Calculated properties

When the CsBr(100) (Pm-3m)/BaSnO3(100) (Pm-3m) interface, lattice match 3 is calculated with r2SCAN+rVV10, the work of separation is 0.424 J/m², the shortest distance across is 3.12 Å and the interface dipole is -1.69 eV. When the ZnS(100) (F-43m)/NaH(100) (Fm-3m) interface is calculated with r2SCAN+rVV10, the work of separation is 0.713 J/m², the shortest distance across is 1.65 Å and the interface dipole is 1.85 eV. We ran r2SCAN+rVV10 on Fm-3m Al(110) on P-4m2 AlInP2(112) [zincblende (110)] (remark: this method failed a lab check: work of separation) and found that its work of separation is 1.22 J/m². When Fm-3m ZrO2(110) on Fm-3m SrO(100), fit 2 is calculated with r2SCAN+rVV10, the work of separation is 0.931 J/m², the shortest distance across is 2.15 Å and the interface dipole is 1.77 eV. We ran r2SCAN+rVV10 on the Na3P(10-10) (P63/mmc)/SnO2(101) (P42/mnm) interface and found that its work of separation is 1.26 J/m², its shortest distance across is 2.14 Å and its interface dipole is -2.79 eV. When the CdS(110) (F-43m)/Zn2SnO4(010) (Imma) [spinel (110)] interface is calculated with r2SCAN+rVV10, the work of separation is 1.36 J/m², the shortest distance across is 2.23 Å and the interface dipole is 0.262 eV. We ran r2SCAN+rVV10 on the TaC(100) (Fm-3m)/Ti5Si4(001) (P41212) interface and found that its work of separation is 2.29 J/m², its shortest distance across is 1.90 Å and its contact potential is 0.112 eV. When the TmIn3(100) (Pm-3m)/CsF(100) (Fm-3m) interface is calculated with r2SCAN+rVV10 (remark: this method failed a lab check: work of separation), the work of separation is 0.727 J/m². We ran r2SCAN+rVV10 on the Re(10-11) (P63/mmc)/ZrSiO4(110) (I41/amd) interface (remark: this method failed a lab check: work of separation) and found that its work of separation is 1.74 J/m². We ran r2SCAN+rVV10 on the TiN(100) (Fm-3m)/Cr2AlC(10-10) (P63/mmc) interface and found that its work of separation is 1.26 J/m², its shortest distance across is 1.94 Å and its contact potential is -1.63 eV. We ran r2SCAN+rVV10 on the CuAl(001) (C2/m)/Fe3Al(110) (Fm-3m) interface and found that its work of separation is 3.23 J/m², its shortest distance across is 2.42 Å and its contact potential is -0.380 eV. We ran r2SCAN+rVV10 on Pnma NiGe(001) on P4/nmm BiOF(001) (remark: this method failed a lab check: work of separation) and found that its work of separation is 0.534 J/m². We ran r2SCAN+rVV10 on Pnma NiSi(011) on F-43m CuCl(110) (remark: this method failed a lab check: work of separation) and found that its work of separation is 1.31 J/m². We ran r2SCAN+rVV10 on the TaSi2(0001) (P6422)/Ag(100) (Fm-3m) interface, lattice match 4 and found that its work of separation is 2.28 J/m², its shortest distance across is 2.52 Å and its contact potential is 0.0236 eV. When the KLuS2(10-14) (R-3m)/CdSnAs2(110) (I-42d) interface is calculated with r2SCAN+rVV10, the work of separation is 0.492 J/m², the shortest distance across is 2.58 Å and the interface dipole is -1.07 eV. When P42/mnm CrO2(101) on Fddd TiGe2(010) is calculated with r2SCAN+rVV10, the work of separation is 2.38 J/m², the shortest distance across is 1.83 Å and the contact potential is 1.27 eV. When P63/mmc Tc(10-10) on I-42d ZnSnP2(101) is calculated with r2SCAN+rVV10 (remark: this method failed a lab check: work of separation), the work of separation is 2.87 J/m². We ran r2SCAN+rVV10 on F-43m YNiSb(110) on Fd-3m Si(110) and found that its work of separation is 2.23 J/m², its shortest distance across is 2.28 Å and its interface dipole is -1.43 eV. When the YCu5(11-21) (P6/mmm)/BP(110) (F-43m) interface is calculated with r2SCAN+rVV10 (remark: this method failed a lab check: work of separation), the work of separation is 2.56 J/m². When the Os(10-10) (P63/mmc)/BaAl2Te4(100) (P4/nbm) interface is calculated with r2SCAN+rVV10 (remark: this method failed a lab check: work of separation), the work of separation is 1.94 J/m². We ran r2SCAN+rVV10 on the Cu(110) (Fm-3m)/AgAlSe2(101) (I-42d) interface (remark: this method failed a lab check: work of separation) and found that its work of separation is 1.59 J/m². We ran r2SCAN+rVV10 on the NbIr(101) (P4/mmm)/Tc(0001) (P63/mmc) interface and found that its work of separation is 5.15 J/m², its shortest distance across is 2.68 Å and its contact potential is -0.356 eV. When P63/mmc Sr(0001) on Imm2 Cu2SnTe3(101) is calculated with r2SCAN+rVV10, the work of separation is 1.38 J/m², the shortest distance across is 3.08 Å and the contact potential is -1.64 eV. When the AgBr(110) (Fm-3m)/Mg2GeO4(110) (Fd-3m) interface is calculated with r2SCAN+rVV10, the work of separation is 1.23 J/m², the shortest distance across is 2.10 Å and the interface dipole is -0.702 eV.